Simulation summary

MnFeB2 [Pmc21] was studied in PBEsol, where its density equals 6.934 g/cm³, its mean distance to the nearest neighbour equals 1.961 Å, its mean distance from Mn to its 7 nearest neighbours equals 2.140 Å and its mean distance from Fe to its 7 nearest neighbours equals 2.140 Å.
Ti2SnS2SeTe3 [P1] was studied in LDA (remark: doubtful: it includes the strain energy of another functional's geometry), where its energy of mixing from Ti3S2SeTe3 and Sn3S2SeTe3 in the R3 structure equals 37.64 meV/atom.
intermetallic Be₁₇Hf₂ [R3̄m, #166] was studied in HLE17, where its density of states within about 0.4 eV of the Fermi level equals 0.162 states/eV per atom.
Within HISS, the neutral S vacancy (V_S) (site 4 of 4) in Cd₄ZnS₄Te [Imm2, #44] (30-atom cell) is found to have a calculated widest gap near the Fermi level of 1.426 eV and a calculated gap between filled and empty levels of 1.426 eV.
Within PBEsol, a substitutional Hf impurity at the Sc site (Hf_Sc) in scandium manganese germanide (ScMnGe) [I4/mmm, #139] (1 in 10) is found to have a density of states within about 0.4 eV of the Fermi level of 0.877 states/eV per atom, a spin polarisation near the Fermi level of -16.82 %, a net spin moment of the cell of 15.1 μB and a largest spin moment on one atom of 1.893 μB.
The (1 1 0) surface plane of yttrium platinum germanide (YPt₂Ge) [Pnma, #62] (7.6 Å film) was studied in HISS, where its work function equals 4.33 eV.
Within vdW-DF2, the neutral Fe vacancy (V_Fe) in intermetallic FePt₃ [P6₃/mmc, #194] (24-atom cell, Pt-rich) (remark: doubtful: it includes the strain energy of another functional's geometry) is found to have a formation energy of 0.03 eV.
The (0 1 0) surface plane of Ag₂Au₂AsF [Fdd2, #43] (3.6 Å film) was studied in HSE06+BSE, where its binding energy of the lowest direct exciton equals 0.694 eV and its energy of the lowest bright exciton equals 1.416 eV.
Within SG4, the (3 1 1) surface plane of fluorite calcium difluoride (8.2 Å film) (remark: doubtful: it includes the strain energy of another functional's geometry) is found to have a surface energy of 0.94 J/m². In experiments on CaF2 (Fm-3m), the surface energy is 0.45 J/m² (experimental).
GaBiO4 [Cmmm] was studied in MACE-MPA-0 (machine-learned potential), where its shear modulus (Hill average) equals 66.39 GPa, its Young's modulus (Hill average) equals 173.6 GPa, its Poisson's ratio (Hill average) equals 0.307, its longitudinal speed of sound in a polycrystal equals 5.595 km/s, its transverse speed of sound in a polycrystal equals 2.950 km/s and its elastic Debye temperature equals 423.9 K.
The (1 0 0) surface plane of HPN₂ [P2₁2₁2₁, #19] (9.3 Å film) was studied in PET-OMat-S (machine-learned potential), where its surface energy equals 1.91 J/m².
Within HSE06, Ti6Pt7Al16 [Fm-3m] is found to have a formation energy of -0.94 eV per atom.